monoclinic HfO2 (P21/c), Ta on Hf's site next to interstitial H, charge -1, spin 1/2, about C1 symmetry, nucleus: O with 3 Hf at 2.08 to 2.24 Å, 1 H at 2.16 Å and 1 Ta at 2.17 Å, 2.17 Å from the atom with the most spin by hybrid DFT (HSE06) => ¹⁷O isotropic hyperfine coupling constant 3.23 MHz, electron–nuclear dipolar coupling constant T for ¹⁷O (A∥ = A_iso + 2T) -3.25 MHz, ¹⁷O C_Q -1.50 MHz, EFG asymmetry (V_xx − V_yy)/V_zz 0.60, spin density integrated over the atom's Voronoi cell 0.033 electrons, integrated p spin density inside the atomic PAW sphere 0.005 electrons
theta-aluminum oxide, missing oxygen atom complexed with a magnesium atom occupying an aluminum lattice site, charge 0, spin 1/2, on the O site with 3 Al at a mean 1.83 Å and the Al site with 6 O at a mean 1.93 Å, about C1 symmetry, nucleus: O with 4 Al at 1.78 to 1.99 Å, 1.78 Å from the atom with the most spin by hybrid DFT (HSE06) (remark: this charge is never the stable one) => ¹⁷O isotropic hyperfine coupling constant -18.1 MHz, electron–nuclear dipolar coupling constant T for ¹⁷O (A∥ = A_iso + 2T) -3.45 MHz, ¹⁷O C_Q -1.13 MHz, EFG asymmetry (V_xx − V_yy)/V_zz 0.18, spin density integrated over the atom's Voronoi cell 0.020 electrons, s-orbital spin population in the atom's PAW sphere 0.002 electrons
HfZrO4 (Pc), N on O's site next to Si on Hf's site, polar orthorhombic phase, Hf and Zr in alternate (001) planes, charge +2, spin 1/2, on the O site with 2 Hf and 2 Zr at a mean 2.19 Å, about C1 symmetry, nucleus: O with 1 N at 1.36 Å, 1 Zr at 2.15 Å and 1 Hf at 2.24 Å, 1.36 Å from the atom with the most spin by DD-PBE0 on HSE06 geometries => ¹⁷O isotropic hyperfine coupling constant -21.1 MHz, electron–nuclear dipolar coupling constant T for ¹⁷O (A∥ = A_iso + 2T) -37.4 MHz, ¹⁷O C_Q -11.3 MHz, spin density integrated over the atom's Voronoi cell 0.208 electrons
baddeleyite (zirconium dioxide), oxygen self-interstitial complexed with a silicon atom occupying a zirconium lattice site, charge -1, spin 1/2, about C1 symmetry, nucleus: O with 1 O at 1.99 Å and 3 Zr at 2.16 to 2.17 Å, 1.99 Å from the atom with the most spin by PBEsol on HSE06 geometries (remark: this charge is never the stable one) => ¹⁷O isotropic hyperfine coupling constant -42.7 MHz, electron–nuclear dipolar coupling constant T for ¹⁷O (A∥ = A_iso + 2T) -65.7 MHz, ¹⁷O C_Q -5.12 MHz, spin density integrated over the atom's Voronoi cell 0.415 electrons